Calculations on RbGaAl2Te5 [Cm] with r²SCAN+rVV10 yield a cell volume per atom of 34 Å^3/atom.
With r²SCAN+rVV10, we obtain for calcium fluoride hydride [P4_2/mmc, #131] a heat of formation of -2.5 eV/atom.
With a learned potential, at 300 K with vibrations, on a structure that the potential relaxed and DFT didn't, we obtain for MgCu4P2 [P4_2/mnm, #136] a vibrationally corrected equilibrium volume at 300 K (machine learning interatomic potential) of 13.90 Å^3/atom.
Calculations on NaYMgSb2 [P3m1, #156] with r²SCAN+rVV10 yield a ρ of 4.47 g/cm³, an energy relative to competing phases of 124 meV atom⁻¹ and an atomisation energy per atom of 3.40 eV/atom.
With r2SCAN meta-GGA, we obtain for Cs2CaSiO4 [Pca2_1, #29] a ρ of 4.24 g/cm³, an energy relative to competing phases of 40 meV atom⁻¹ and an atomisation energy per atom of 5.11 eV/atom.
Calculations on Ti3N2H [P-3m1, #164] with r2SCAN meta-GGA yield a ρ of 5.10 g/cm³, an energy relative to competing phases of 51 meV atom⁻¹, an atomisation energy per atom of 5.80 eV/atom and a density of states at the Fermi energy of 0.61 per eV per atom.
Calculations on Ca2ScAsO6 [R-3] with r²SCAN, harmonic yield a lowest Γ-point optical phonon frequency (r2SCAN, negative if imaginary) of 65 cm⁻¹, a frequency of the top phonon branch at Γ at the r2SCAN level, ignoring LO-TO splitting of 805 cm⁻¹, a DFT (r2SCAN) frequency of the lowest-lying period-doubling lattice mode (imaginary taken as negative) of 79 cm⁻¹, a largest-magnitude imaginary frequency in the r2SCAN phonon spectrum (shown as negative, 0 if none) of 0 cm⁻¹, an upper limit of the r2SCAN phonon spectrum of 805 cm⁻¹ and a first moment of the normalized r2SCAN phonon density of states of 364 cm⁻¹.
Calculations on ZrRhP [F-43m, #216] with r2SCAN meta-GGA yield a cell volume per atom of 18 Å^3/atom.